Formula & Space group & System & Theory & Remark & Result \\
\hline
CH$_3$-functionalized silicon (111) with a single Si-CH$_3$ bond at each outermost atom & - & etch step (*Si)3Si(CH3) + HF(g) + H2O(g) → (*Si)2SiF(CH3) + *SiH + H2O(g) (HF breaking the Si-Si back bond, with H2O as the proton's relay), simulation cell of 1.15 nm² & HSE06-D3(BJ)//r2SCAN+rVV10 & its k-points omit Γ, so the gap may be too wide & lowest unoccupied level of the slab (after the step, with any gaseous product gone, relative to vacuum) -2.63 eV \\
SiO$_2$(0001) (α-quartz, 9.7 geminal SiOH/nm²) & - & ordered monolayer of the silanetriol C4H12O3Si (O-H* + R-Si(OH)3 → O-Si(OH)2R* + H2O, R = butyl), coverage 4.87 molecules nm⁻², 1 per surface cell & BEEF-vdW on rev-vdW-DF2 geometries & this kind of calculation missed its lab check; such changes were mostly too negative; the silanes aren't cross-linked; includes a rearrangement of the surface & change in work function on coating (the step in the vacuum level, with no band bending) -1.42 eV \\
Al & Fm$\bar{3}$m, No. 225 & free-standing (111) nanofilm (thickness 1.15 nm), 5 atomic planes, ordered array of 7.3 F adatoms per nm² on the upper surface, at 300 K, current flow in the [10$\bar{1}$] direction & PBEsol on rescaled r2SCAN geometries & not checked against measurements & ballistic conductance per width 16.1 G₀/nm; ballistic conductance per cross-sectional area 1.07 ×10¹⁵ S/m²; ratio to the bulk's ballistic conductance per area 0.737; ratio to the bulk's conductivity (at the same constant relaxation time) 0.508; ratio to the clean film's ballistic conductance (along the same crystal direction) 0.782 \\
alpha-GaN & - & aluminum interstitial & r2SCAN with HSE06 band edges & a lower state may be missing; a further charge may be stable & highest stable charge 3 e; lowest stable charge 1 e \\
Mo(110), with half a layer of O in threefold hollows (2×1) & - & C atom (bonded to H and 2 N; C-N 1.33 Å) of intact adsorbed 1,2,4-triazole, coverage 0.89 per nm² & PBEsol ΔSCF on r2SCAN+rVV10 geometries & not checked against measurements & core-level C 1s binding-energy shift (relative to C bonded to H and 2 N in gaseous triazole, 1.32 and 1.34 Å from its heavy neighbours, after adding the adsorbate-free surface's work function) -1.44 eV \\
vacancy-compensated Sc-doped Pca2₁ ZrO$_2$, Sc on 6.25% of cation sites and vacancies on 1.56% of O sites & - & (111) film, ε$_{xx}$ = ε$_{yy}$ = +3%, single SQS cell (Zr$_{30}$Sc$_2$O$_{63}$) & r2SCAN+rVV10 & the polar phase is strongly distorted & effective coordination number of Sc 5.8; mean bond length of Sc 2.134 Å; effective coordination number of Zr 6.4; mean bond length of Zr 2.147 Å; effective coordination number of O 3.3; mean bond length of O 2.149 Å \\
B2 TiOs & Pm-3m & - & PBEsol + Boltzmann transport with electron-phonon scattering & the same calculation in r2SCAN missed its lab check & phonon-limited resistivity at 295 K 3.86 μΩ cm; electron mean free path at 295 K, as ρλ over the phonon-limited resistivity 47.1 nm \\
clean surface of InGaZnO$_4$ in the amorphous phase & - & O atom (bonded to 2 H, and to Zn of the surface; donating an H bond to O) of intact adsorbed H2O, at a coverage of 0.86/nm² & HSE06 ΔSCF on r2SCAN+rVV10 geometries & not checked against measurements; one small patch, and a learned potential made the glass; at best metastable, as a reacted form is lower & core-level O 1s binding-energy shift (relative to O bonded to 2 H in gaseous H2O) -0.26 eV \\
BN & P$\bar{6}$m2, No. 187 & - & optB88-vdW//rev-vdW-DF2 & not checked against measurements & formation energy (from α-boron and N₂ gas) -1.38 eV per atom \\
ZrCuSi$_2$ & P4/nmm, No. 129 & r2SCAN-relaxed structure & LAK + Boltzmann transport with a constant mean free path & the same calculation in r2SCAN missed its lab check & ordinary weak-field Hall coefficient at 295 K (negative if electron-like) (field along a) 6.63 ×10⁻¹⁰ m³/C; ordinary weak-field Hall coefficient at 295 K (negative if electron-like) (field along c) 1.67 ×10⁻¹⁰ m³/C; ordinary weak-field Hall coefficient at 295 K (negative if electron-like) (averaged over directions) 4.98 ×10⁻¹⁰ m³/C \\
clean Ir(111) & - & N atom (bonded to 2 H and C, and to Ir of the surface) of intact adsorbed aniline, at a coverage of 0.98/nm² & r2SCAN ΔSCF on r2SCAN+rVV10 geometries & its lab check passed, but had no case like this & core-level N 1s binding energy (from the Fermi level, calibrated to one measured line) 400.32 eV \\
adsorbed BF$_3$ on an isolated S-deficient MoS$_2$ monolayer, one out of every 16 upper-face S atoms being absent & - & adsorbed without dissociation, 0.72/nm² & ωB97M-V//r2SCAN+rVV10 & not checked against measurements & adsorption energy (negative if bound) -0.26 eV \\
*Al(CH$_3$)Cl$_2$ → *Al(CH$_3$)Cl + *Cl on RuAl(100) (Al-terminated) & - & - & RPBE//rev-vdW-DF2 & - & activation barrier from the adsorbed reactant 0.45 eV; energy of the transition state relative to the gas-phase reactant -0.90 eV \\
Na-Y co-doped wurtzite ZnO with 8.33% Na and 8.33% Y on the cation sites & - & zero stress, one Zn$_{40}$Na$_4$Y$_4$O$_{48}$ special quasirandom structure (SQS) & DFT-PBEsol & not checked against measurements & static permittivity perpendicular to c (at fixed strain) 9.94; static permittivity along c (at fixed strain) 12.26 \\
clean Ru(0001) & - & H2O adsorbed on a full inhibitor layer of butanethiol (bound by BuSH → C4H9S* + ½ H2; 5.7 per nm²), A = 1.57 nm² per cell & r2SCAN+rVV10 & this method missed its lab check on layers' densities and losses & molecular adsorption energy (negative if bound) -0.24 eV \\
amorphous mixed oxide of indium, gallium and zinc in the atomic proportions 2:1:1 & - & Zn atom (neighbours O at 1.87, 2.06, 2.20 and 2.20 Å; H at 1.90 Å; nearest metal Ga at 2.85 Å; 1.9 Å from the defect) at an O vacancy holding two H (charge 0; as two H on metals; the missing O was bonded to 2 In and 2 Zn; nearest metals Zn at 2.0 Å, In at 2.1 Å, In at 2.2 Å, Zn at 2.5 Å and Zn at 3.4 Å) & HSE06 ΔSCF on r2SCAN geometries & not checked against measurements; a learned potential made the glass & core-level Zn 2p binding-energy shift (relative to its element's mean in the defect-free film) 0.55 eV \\
a-Si$_3$N$_4$ with 4.3 NH$_2$/nm² and 4.3 NH/nm² & - & reaction N-H* + Ti(NMe2)4 → N-Ti(NMe2)3* + HNMe2 (Ti(NMe2)4 = tetrakis(dimethylamido)titanium) at a full inhibitor layer of acetic acid (bound by AcOH + NH2* → C2H3O2* + NH3; 4.3 per nm²), less one molecule per cell,, A = 1.16 nm² per cell & rev-vdW-DF2//r2SCAN+rVV10 & not checked against measurements; its edge-sharing tetrahedra may be unusually reactive; one patch of a glass that a learned potential made; the slab has a lower form & reaction energy (from the separated reactants to the adsorbed products) -0.04 eV; reaction energy (from the separated reactants to the separated products) -0.50 eV \\
amorphous Ru65C35 & - & melt-quenched, atoms at rest & LDA + Kubo-Greenwood on PBEsol geometries & the same calculation in r2SCAN missed its lab check on glasses; some light atoms bonded to each other; not fully relaxed; a learned potential made the glass & residual resistivity 131 μΩ cm \\
clean W(110) & - & C atom (in C5H5; bonded to H and 2 C, and to W of the surface; C-C 1.47 to 1.49 Å, C-surface W 2.14 Å; one of 2 alike) of the adsorbed product of the step RuCp2 → Ru(C5H5)* + C5H5*, at a coverage of 0.88/nm² & r2SCAN on r2SCAN+rVV10 geometries & the product may have lower forms & Bader charge of C (ground state) -0.27 e; Bader charge of C (with the core hole, counting its charge) -1.21 e; adsorbate's gain of Bader electrons with the core hole (which overstates the charge transfer) 0.88; range of the initial-state C 1s shifts over the like atoms (highest less lowest) 0.09 eV \\
gas-phase reaction WCl5 + SiH(OSiH3)3 → WHCl4 + SiCl(OSiH3)3 & - & second reactant: a molecular model of a hydride; surface modeled: silica & transition-state theory with Eckart tunneling on r2SCAN-D4//ωB97X-D3(BJ) & not checked against measurements; strong spin-orbit coupling is left out & log10 of the rate constant in cm³ molecule⁻¹ s⁻¹ (100 °C, high-pressure limit) -22.6; log10 of the rate constant in cm³ molecule⁻¹ s⁻¹ (200 °C, high-pressure limit) -21.2; log10 of the rate constant in cm³ molecule⁻¹ s⁻¹ (300 °C, high-pressure limit) -20.2; log10 of the rate constant in cm³ molecule⁻¹ s⁻¹ (400 °C, high-pressure limit) -19.5 \\
oxidation of the Si-Si bond in the silicon cluster model SiH$_2$(OH)-Si(OH)$_3$ by H$_2$O$_2$ in aqueous solution & - & explicit solvation by 3 extra waters, 1 molar etchant, oxidation in more than one elementary step & PBE0-D3(BJ)/SMD//B3LYP-D4 & this method missed its lab check; in ωB97M-V/SMD it lies below a neighboring minimum, so is no barrier from that side & Gibbs energy of the first transition state relative to the separated reactants (Si-O forms and 2 H transfers, 25 °C) 64.0 kJ/mol \\
tetragonal P4mm KNbO$_3$(001) slab between two Rh-terminated RhAl(001) contacts held at the same potential & - & abrupt interfaces, CsCl-type RhAl strained to match a single-domain, KO-terminated film of 17 cation planes, numbered from the film face carrying negative bound charge & r2SCAN+rVV10 & not checked against measurements; the electrode is strained by up to 5.6% & out-of-plane polar cation-anion offset in cation plane 7 0.06 Å; out-of-plane polar cation-anion offset in cation plane 8 0.10 Å; out-of-plane polar cation-anion offset in cation plane 9 0.06 Å; out-of-plane polar cation-anion offset in cation plane 10 0.10 Å; out-of-plane polar cation-anion offset in cation plane 11 0.06 Å; out-of-plane polar cation-anion offset in cation plane 12 0.10 Å \\
amorphous Ta$_2$O$_5$ with 4.7 OH/nm² & - & reaction OH* + BuSH → SBu* + H2O (BuSH = butanethiol), A = 1.27 nm² per cell & r2SCAN+rVV10 & one patch of a glass that a learned potential made; the slab has a lower form & length of the new Ta-S bond in the product 2.34 Å \\
wurtzite AlN & P6$_3$mc, No. 186 & oxygen interstitial, -1 charge state, S = 1/2, symmetry close to Cs & PBEsol on HSE06 geometries & this charge is never the stable one & net spin on all the Al atoms 0.06 electrons; net spin on all the N atoms 0.70 electrons; net spin on all the O atoms 0.24 electrons \\
4H-SiC & - & complex formed by silicon on the carbon site and the oxygen interstitial, 4H polytype, charge 0, C1 symmetry, local vibrational mode: the highest of 3 found about its light atoms, an asymmetric Si-O-Si stretch & DFT-r2SCAN & the structure changed as it relaxed & isotope shift of the harmonic wavenumber (¹⁸O in place of ¹⁶O at the defect's O) -51.5 cm-1; isotope shift of the harmonic wavenumber (³⁰Si in place of ²⁸Si at the defect's Si) -3.2 cm-1; isotope shift of the harmonic wavenumber (³⁰Si in place of ²⁸Si at a Si 1.58 Å from the defect's O) -4.2 cm-1 \\
Rh(111) with 1.0 Cl per nm² on its terrace & - & etch step *RhCl2 + *Cl → RhCl3(g) (the Rh is an adatom, and takes Cl from the terrace), 0.99 nm² cell & r2SCAN+rVV10 & not checked against measurements; a higher saddle may lie on the way; r2SCAN+rVV10's magnetism here may be an artefact & activation barrier 0.42 eV; reverse barrier (from the adsorbed products) 0.04 eV \\
the gas-phase silylation ZnCl2 + Si2H6 → Zn(SiH3)Cl + SiH3Cl & - & - & ωB97X-D3(BJ) & - & Zn-Cl distance (reacting bond in the first reactant) 2.08 Å; Zn-Cl Mayer bond order (reacting bond in the first reactant) 1.10; Hirshfeld charge on the Zn in the first reactant 0.56 e; Si-Si distance (reacting bond in the second reactant) 2.33 Å; Si-Si Mayer bond order (reacting bond in the second reactant) 0.95; Hirshfeld charge on the Si at the reaction site in the second reactant 0.2 e \\
gas-phase dissociation PGMEA → CH3OCH2CH(O)CH3 + CH3CO & - & parent molecule: 1-methoxy-2-propyl acetate & ωB97M-V//ωB97X-D3(BJ) & not checked against measurements & bond dissociation energy at 0 K 4.23 eV \\
Pca2_1 ZrO$_2$:(Gd,Si) with 12.5% Gd and 6.25% Si on the cation sublattice and 3.12% charge-compensating V_O on the O sublattice & - & zero stress, single Zr$_{26}$Gd$_4$Si$_2$O$_{62}$ SQS, homogeneous polarization switching via the tetragonal phase & r2SCAN+rVV10 & not checked against measurements; the polar phase is strongly distorted; the tetragonal structure is distorted; the reversed state isn't stable & barrier to reach the tetragonal phase 0.8 meV per formula unit \\
gaseous HfCl3(NH3) & - & name: amminetrichlorohafnium & ωB97X-D3(BJ) & - & shortest Hf-Cl distance (center to ligand) 2.343 Å; longest Hf-Cl distance (center to ligand) 2.376 Å; Hf-N distance 2.363 Å; smallest Cl-Hf-Cl angle 108 degrees; largest Cl-Hf-Cl angle 135 degrees; smallest Cl-Hf-N angle 82 degrees \\
amorphous mixed oxide of indium, gallium and zinc in the atomic proportions 2:3:1 & - & In atom (bonded to 5 O at 2.07 to 2.29 Å), melt-quench model no. 1, without defects & HSE06 on r2SCAN geometries & such values missed their lab check, which had only other elements; a learned potential made the glass & quadrupole coupling C_Q of ¹¹⁵In -134 MHz \\
bare TiN(100) following hydrogen adsorption, 8.4 × 10¹⁴ cm⁻² H added & - & surface area of 0.71 nm² per cell & r2SCAN+rVV10 & a rebuilt layer, which a real surface needn't reach & mean Bader charge before the modification (surface Ti bonded to 1 H of the added atoms) 1.82 e; mean Bader charge after the modification (surface Ti bonded to 1 H of the added atoms) 1.78 e; mean length of the intact back bonds to N before the modification (surface Ti bonded to 1 H of the added atoms) 2.097 Å; mean length of the intact back bonds to N after the modification (surface Ti bonded to 1 H of the added atoms) 2.082 Å \\